Computed values

DFT (PBEsol) gives AlInSb2 (space group P4/mmm) a calculated energy band gap of 0.00 eV.
DFT (PBEsol) predicts that WC-type NbN(112̄0) surface (film thickness 8.9 Å) has a WF of 4.15 eV. In the lab, NbN (phase not stated) shows a work function of 3.92 eV.
DFT (PBEsol) gives the (100) face of CoNi₃ intermetallic (space group No. 139) (film thickness 6.9 Å) a WF of 4.95 eV.
DFT (PBE) predicts that a nanosheet of VMo₂ReS₈ (vanadium molybdenum rhenium sulfide) has an average distance from each atom to its closest neighbor of 2.375 Å, a geometric thickness (center to center of the outermost atoms) of 3.122 Å, a length of lattice vector a of 6.318 Å, a cell length b of 10.93 Å, a mean nearest-neighbour (NN) distance of molybdenum for a coordination number of 6 of 2.405 Å and a mean nearest-neighbour (NN) distance of vanadium for a coordination number of 6 of 2.361 Å.
HSE06@PBE predicts that Cd₂PI(112̄0) surface (space group No. 160) (film thickness 4.3 Å) has an ionization energy of 6.17 eV.
rev-vdW-DF2 predicts that HfWMo₂SeTe₇ (space group No. 6) has a ΔEf of -0.34 eV per atom.
DFT (PBE) predicts that CaSc₂CO₂(100) surface (space group No. 139) (film thickness 5.9 Å) has an E_surf of 1.19 J m⁻².
DFT (PBE) predicts that Mg substituting for Sc (4-fold site) in Sc2GaAlO6 (space group Cm) (12.5% Mg) has a net spin magnetic moment per cell of 1 μ_B and a largest atomic spin magnetic moment of 0.659 μ_B.
DFT (PBE) gives the (001) surface of ZrPtSi (space group Pnma) (7.6 Å film) an average distance from each atom to its closest neighbor of 2.574 Å, a slab thickness d between the centres of the outermost atoms of 6.189 Å and a shortest interatomic contact of 2.451 Å.
DFT (PBE) predicts that the (010) surface of MgBe3O4 (space group Cm) (5.7 Å film) has an average distance from each atom to its closest neighbor of 1.618 Å, a slab thickness d between the centres of the outermost atoms of 4.643 Å and a shortest interatomic contact of 1.534 Å.
HSE06@PBE gives SnPtS₂Se₂ (space group No. 6) a calculated minimum vertical band gap of 1.676 eV.
DFT-LDA predicts that Zn₃CdTe₄ (zinc cadmium telluride) (space group No. 215) (remark: doubtful: it includes the strain energy of another functional's geometry) has an energy of mixing ΔE_mix (reference states: ZnTe and CdTe, both in space group R3m) of 10.14 meV per atom.